LAK on r2SCAN geometries predicts that an O atom (bonded to 2 In, 1 Ga and 1 Zn; 3.06 Å from the defect) at an O vacancy (charge +2; the missing O was bonded to 1 In, 1 Ga and 1 Zn; nearest metals In at 2.2 Å, Ga at 2.4 Å, Zn at 2.7 Å, Zn at 2.8 Å and In at 3.2 Å) in InGaZnO4 with an amorphous structure (remark: such values missed their lab check; a learned potential made the glass) has a C_Q (e²qQ/h) of ¹⁷O of 3.06 MHz.